{"compound": "InSbTe3", "space_group": "R3m", "system": "sheet, 2 layers", "method": "PBE+D3(BJ)", "average distance from each atom to its closest neighbor [Å]": 2.980, "height difference Δz between the highest and lowest atoms [Å]": 16.93, "average spacing between adjacent layers [Å]": 9.816}
{"compound": "Si2CGe", "space_group": "P-4m2", "system": "(100) surface, 15.6 Å film", "method": "DFT-PBE", "remark": "doubtful: it includes the strain energy of another functional's geometry", "surface energy σ [J/m2]": 0.3}
{"compound": "Fe2AsI", "space_group": "P4mm", "system": "sheet, 4 layers", "method": "PBE+rVV10L", "magnetization M [Bohr magnetons per atom]": 1.2}
{"compound": "FeCoNi2", "space_group": "Pmmm", "system": "(110) surface, 6.0 Å film", "method": "DFT-PBEsol", "electronic density of states near the Fermi level (within about 0.2 eV) [states/eV per atom]": 0.931, "spin polarization near the Fermi level [%]": -69.36, "largest atomic spin magnetic moment [μB]": 2.805}
{"compound": "Sn3S2Se3Te", "system": "Cl substituting for Se (site 2 of 3) in a sheet, 1 in 9", "method": "DFT-PBE", "calculated highest occupied to lowest unoccupied eigenvalue gap [eV]": 0.000}
{"compound": "alpha-quartz BeF2", "space_group": "P3121", "system": "Al substituting for Be, 1 in 9", "method": "DFT (r2SCAN)", "substitution energy [eV]": 2.5}
{"compound": "InAl2As3(11-20) surface", "space_group": "P3m1", "system": "thickness t = 6.2 Å", "method": "DFT (r2SCAN)", "average distance from each atom to its closest neighbor [Å]": 2.468, "z_max − z_min of the slab's atomic positions [Å]": 4.863, "shortest interatomic distance [Å]": 2.416}
{"compound": "AgGaNBr(11-20) surface", "space_group": "R3m", "system": "thickness t = 10.0 Å", "method": "optB86b-vdW", "remark": "doubtful: it includes the strain energy of another functional's geometry", "surface energy σ [J/m2]": 0.5}
{"compound": "ordered Ta0.6Nb0.4C(010) surface", "space_group": "Immm", "system": "thickness t = 8.9 Å", "method": "DFT-PBEsol", "average distance from each atom to its closest neighbor [Å]": 2.126, "z_max − z_min of the slab's atomic positions [Å]": 6.764, "shortest interatomic distance [Å]": 2.036}
{"compound": "ordered AlSe0.5S0.5", "system": "neutral Al-site vacancy (V_Al) (next to 1 Al and 3 Se) in a sheet, 36-atom supercell, referenced to the pure elements", "method": "SevenNet-0 (machine-learned potential)", "defect formation enthalpy ΔH_f [eV]": 1.6}
{"compound": "VTaC2", "space_group": "P4/mmm", "method": "DFT-PBEsol", "remark": "doubtful: it includes the strain energy of another functional's geometry", "E_form [eV/atom]": -0.5}
{"compound": "InGaAlAs3", "space_group": "Pm", "method": "PET-OMat-S (machine-learned potential)", "longitudinal wave speed c_L in a polycrystal [km s⁻¹]": 4.618, "polycrystalline transverse sound velocity [km s⁻¹]": 2.635, "θ_D from elastic constants [K]": 296.1}
{"compound": "CuVOTe", "space_group": "P4/nmm", "method": "CHGNet 0.3.0 (machine-learned potential)", "volume per atom [Å³/atom]": 17}
{"compound": "ordered Hf0.5Zr0.5N(010) surface", "space_group": "C2/m", "system": "thickness t = 4.8 Å", "method": "DFT (r2SCAN)", "electronic density of states near the Fermi level (within about 0.2 eV) [states/eV per atom]": 0.643}
{"compound": "stannite Cu2CdSnTe4", "system": "neutral Cu-site vacancy (V_Cu), 32 atoms/cell", "method": "DFT-PBE", "calculated highest occupied to lowest unoccupied eigenvalue gap [eV]": 0.000}
{"compound": "La2Ni2In(100) surface", "space_group": "P4/mbm", "system": "thickness t = 11.3 Å", "method": "DFT-PBEsol", "surface energy σ [J/m2]": 1.2}
{"compound": "body-centered cubic Mo", "method": "DFT (r2SCAN)", "electronic density of states near the Fermi level (within about 0.4 eV) [states/eV per atom]": 0.591}
{"compound": "ordered In0.5Ga0.5P0.5As0.5", "space_group": "P3m1", "system": "neutral As-site vacancy (V_As) (next to 3 Ga and 1 In), 32-atom supercell, referenced to the pure elements", "method": "PET-OMat-S (machine-learned potential)", "defect formation enthalpy ΔH_f [eV]": 2.8}
{"compound": "Si3Ge2Sn", "space_group": "P3m1", "method": "DFT-PBEsol", "a-axis length [Å]": 4.037, "unit cell dimension c [Å]": 9.873}
{"compound": "3R-WS2", "space_group": "R3m", "system": "sheet, 4 layers", "method": "r2SCAN+rVV10", "remark": "doubtful", "CBM depth below vacuum [eV]": 4.0}
{"compound": "ordered W0.5Mo0.5(010) surface", "space_group": "Cmmm", "system": "thickness t = 6.7 Å", "method": "PBE+rVV10L", "work function φ [eV]": 4.9}
{"compound": "Ca2PbSnO6", "space_group": "C2/m", "method": "HSE06@PBE", "calculated E_g [eV]": 2.0}
{"compound": "YSc2In2N5", "space_group": "C2/m", "method": "DFT-PBEsol", "bulk elastic modulus [GPa]": 185}
{"compound": "MoSeTe", "space_group": "Pmn21", "system": "sheet, 1 layer", "method": "DFT (r2SCAN)", "remark": "doubtful", "CBM depth below vacuum [eV]": 4.9}
{"compound": "GeCSi6", "space_group": "Cm", "method": "SCAN", "electronic density of states near the Fermi level (within about 0.4 eV) [states/eV per atom]": 0.046}
{"compound": "ordered Zr0.5Hf0.5O2", "space_group": "P-4m2", "system": "neutral Zr-site vacancy (V_Zr), in-plane strain: +1% biaxial, plane: (001), cell size: 24 atoms, μ_i = μ_i(pure element)", "method": "DFT-PBEsol", "defect formation enthalpy ΔH_f [eV]": 16.5}
{"compound": "ordered AlAs0.5Sb0.5(11-20) surface", "space_group": "R3m", "system": "thickness t = 10.5 Å", "method": "DFT-PBE", "CBM depth below vacuum [eV]": 4.5}
{"compound": "half-Heusler LiZnP", "method": "DFT (r2SCAN)", "longitudinal wave speed c_L in a polycrystal [km s⁻¹]": 6.258, "polycrystalline transverse sound velocity [km s⁻¹]": 3.924, "θ_D from elastic constants [K]": 516.1}
{"compound": "PbSnSeTe(11-20) surface", "space_group": "R3m", "system": "thickness t = 8.9 Å", "method": "DFT-PBE", "calculated minimum vertical band gap [eV]": 0.921}
{"compound": "ordered Mg0.8Zn0.1Cd0.1O", "space_group": "C2/m", "method": "MACE-MPA-0 (machine-learned potential)", "polycrystalline transverse sound velocity [km s⁻¹]": 4.597, "θ_D from elastic constants [K]": 701.3}
{"compound": "Cs4RbCa2As3", "space_group": "I4/mmm", "method": "PET-MAD-S 1.6+D3(BJ) (machine-learned potential)", "volume per atom [Å³/atom]": 38}
{"compound": "SnSi4C3Ge2", "space_group": "Cm", "system": "neutral Ge interstitial, 30-atom cell, from the pure elements", "method": "DFT-PBE", "defect formation enthalpy ΔH_f [eV]": 1.8}